Computed values

Bi2SO6 (space group C2/c), (001) surface, 15.6 Å film; GGA-PBEsol; electron affinity 2.67 eV
AlCuPt₂ (space group P4/mmm); DFT-LDA; density of states within about 0.4 eV of the Fermi level 0.207 states/eV per atom
CuRh₃Zn₂(010) (space group Cmmm), 12.6 Å thick layer; r²SCAN; density of states within about 0.2 eV of the Fermi level 1.147 states/eV per atom
Ge₃Zr₅ (space group Fmmm), antimony substitutional on germanium (Sb_Ge) (9-fold site), 1/12 substitution; r2SCAN+SOC; density of states within about 0.4 eV of the Fermi level 0.843 states/eV per atom
C₃NH₅Br (space group P-1), ultrathin sheet, 2 layers thick; PET-OMat-S+D3(BJ) (machine-learned potential); cleavage energy 0.24 J/m²
PtPdS4 (space group P21/c), neutral Pt-on-Pd antisite, 24-atom cell; revPBE0; theoretical widest gap near the Fermi level 2.002 eV; theoretical gap between filled and empty levels 2.002 eV
AgIr₃La₂Sb₄ (space group C222), tin substitutional on antimony (Sn_Sb) (site 3 of 3), 1/12 substitution; r2SCAN-L (remark: doubtful: it includes the strain energy of another functional's geometry); substitution energy 0.26 eV
Fe₂Pd₄Pt₂V (space group C2/m); GGA-PBEsol (remark: doubtful); volume 13.8 Å³ per atom